| formula | space group | theory | result |
|---|---|---|---|
| MgBrF | Cm | r2SCAN+rVV10 | formation energy per atom -2.53 eV atom⁻¹ |
| CsClO₄·H₂O | C2 | DFT-HSE06 | theoretical direct gap E_g^dir 7.72 eV |
| GaFeMnO₄ | Imma | DFT-r2SCAN | volumetric mass density 5.38 g/cm3; E_hull (compound itself excluded from the hull) 15 meV per atom; crystal binding energy relative to isolated atoms 5.07 eV atom⁻¹ |
| InBiS₂ | P2₁/m | r2SCAN+rVV10 | volumetric mass density 6.10 g/cm3; E_hull (compound itself excluded from the hull) 23 meV per atom; crystal binding energy relative to isolated atoms 3.39 eV atom⁻¹; Fermi-level density of states 0.01 per eV per atom |